Calculated properties

Task: estimate the r²SCAN+D3(BJ) result for Nb2 Se4 Te2 Zr1 [P3m1].
Answer: lowest optical phonon at the zone centre (negative if imaginary) 22.19 cm⁻¹

Q: What does MACE-MPA-0 (machine-learned potential) give for Co1 Fe2 Ni1 P4 Pd4 [I-42m] (+2.25% shear, axes [100] and [001])?
A: The lowest optical phonon at the zone centre (negative if imaginary) is 65.82 cm⁻¹.

Task: estimate the PBEsol result for Cr1 Cu3 [Pm-3m] (remark: not the ground state).
Answer: lowest optical phonon at the zone centre (negative if imaginary) 172.2 cm⁻¹

Task: estimate the r2SCAN result for Al1 As3 Ga1 In2 N1 [Cm].
Answer: lowest optical phonon at the zone centre (negative if imaginary) 72.19 cm⁻¹

Q: What does HSE06 give for Hf1 Ir2 Sc3 [Fmm2]?
A: The lowest optical phonon at the zone centre (negative if imaginary) is 105.9 cm⁻¹.

Task: estimate the PBEsol result for full-Heusler NbFe2Al (biaxially strained by -2% in the (110) plane).
Answer: lowest optical phonon at the zone centre (negative if imaginary) 240.0 cm⁻¹

Q: What does PET-MAD-S 1.6 (machine-learned potential) give for H3 Na2 Rb1 [Immm] (-0.75% [001] uniaxial strain)?
A: The lowest optical phonon at the zone centre (negative if imaginary) is 80.38 cm⁻¹.

Task: estimate the r2SCAN result for Al1 In1 P2 [P-4m2] (biaxially strained by +2% in the (001) plane).
Answer: lowest optical phonon at the zone centre (negative if imaginary) 110.3 cm⁻¹, mean lattice thermal conductivity at 300 K 36.79 W/(m K), lattice thermal conductivity across the c axis at 300 K 42.12 W/(m K), lattice thermal conductivity along the c axis at 300 K 26.13 W/(m K) and mean lattice thermal conductivity at 300 K with a single isotope of each element 36.89 W/(m K)